Calculated properties

Q: What does r2SCAN ΔSCF on r2SCAN+rVV10 geometries give for a C atom (bonded to 3 H and Si; one of 3 alike) of intact adsorbed SiMe3Cl on clean GaN(10-10) surface (adsorption density 1.01 nm⁻²) (remark: its lab check passed, but had no case like this; at best metastable, as a reacted form is lower)?
A: The C 1s core-level binding energy (CLBE, from the surface's pre-adsorption vacuum level, aligned to one measured peak) is 289.66 eV.

Task: estimate the HSE06 ΔSCF on r2SCAN+rVV10 geometries result for a C atom (in C3H8O2Ti; bonded to 3 H and C; one of 2 alike) of the adsorbed product of the step (O)2Ti(OiPr)2* + H2O → (O)2Ti(OH)(OiPr)* + iPrOH (earlier: Ti(OiPr)4 binds at O-H and loses OiPr as iPrOH, then the grafted group loses OiPr as iPrOH to another O-H) on OH-terminated anatase TiO2(001) (4.7 terminal OH nm⁻²) (adsorption density 0.78 nm⁻²) (remark: its lab check passed, but had no case like this; the real surface's full reconstruction is left out; the product may have lower forms).
Answer: C 1s core-level binding energy (CLBE, from the surface's pre-adsorption vacuum level, aligned to one measured peak) 289.84 eV

Q: What does r2SCAN ΔSCF on r2SCAN+rVV10 geometries give for a C atom (in C7H9Ru; bonded to 3 C and Ru) of the adsorbed product of the step Ru(EtCp)2 → Ru(EtCp)* + EtCp* on clean Ru(0001) (adsorption density 0.99 nm⁻²) (remark: its lab check passed, but had no case like this; the product may have lower forms)?
A: The C 1s core-level binding energy relative to EF (calibrated against one experimental peak) is 284.57 eV.

Task: estimate the PBEsol ΔSCF on r2SCAN+rVV10 geometries result for a C atom (in C4H11O3Si; bonded to 2 H, O and C; one of 2 alike) of the adsorbed product of the step O-Si(OEt)3* + H2O → O-Si(OH)(OEt)2* + EtOH (earlier: Si(OEt)4 binds at O-H and loses OEt as EtOH) on HfO2(-111) (monoclinic, hydroxylated, 2.3 terminal OH nm⁻² + 2.3 bridging OH nm⁻²) (adsorption density 0.76 nm⁻²) (remark: its lab check passed, but had no case like this; the product may have lower forms).
Answer: C 1s core-level binding energy (CLBE, from the surface's pre-adsorption vacuum level, aligned to one measured peak) 291.16 eV

Task: estimate the PBEsol ΔSCF on r2SCAN+rVV10 geometries result for a C atom (in C10H24N3W; bonded to N and 3 C; one of 2 alike) of the adsorbed product of the step O-H* + W(NtBu)2(NMe2)2 → O-W(NtBu)2(NMe2)* + HNMe2 on hydroxyl-covered (0001) face of alpha-Al2O3 bearing 15.3 bridged OH groups per square nanometre (adsorption density 0.73 nm⁻²) (remark: its lab check passed, but had no case like this; the product may have lower forms).
Answer: C 1s core-level binding energy (CLBE, from the surface's pre-adsorption vacuum level, aligned to one measured peak) 289.79 eV

Task: estimate the PBEsol ΔSCF on r2SCAN+rVV10 geometries result for a C atom (in C9H21O3Ti; bonded to 3 H and C; one of 6 alike) of the adsorbed product of the step O-H* + Ti(OiPr)4 → O-Ti(OiPr)3* + iPrOH on Ge(100)-2×1 surface saturated with H–Ge–Ge–OH dimers, all oriented the same way within a row (adsorption density 0.78 nm⁻²) (remark: its lab check passed, but had no case like this; the product may have lower forms).
Answer: C 1s core-level binding energy (CLBE, from the surface's pre-adsorption vacuum level, aligned to one measured peak) 289.47 eV

Q: What does r2SCAN ΔSCF on r2SCAN+rVV10 geometries give for a C atom (bonded to H and 2 C; C-C 1.36 to 1.42 Å; one of 2 alike) of intact adsorbed HfCp(NMe2)3 on bare β-Si3N4(0001) (coverage 0.67 per nm²) (remark: its lab check passed, but had no case like this; the surface is metastable, as it has a lower form; partly dissociated, with a bond stretched by over 18%; at best metastable, as a reacted form is lower)?
A: The C 1s core-level binding energy (CLBE, from the surface's pre-adsorption vacuum level, aligned to one measured peak) is 289.90 eV.

Q: What does PBEsol ΔSCF on r2SCAN+rVV10 geometries give for a C atom (bonded to H and 2 C; one of 5 alike) of intact adsorbed phenol on bare NiAl(110) (coverage 1.08 per nm²) (remark: its lab check passed, but had no case like this)?
A: The C 1s core-level binding energy relative to EF (calibrated against one experimental peak) is 284.64 eV.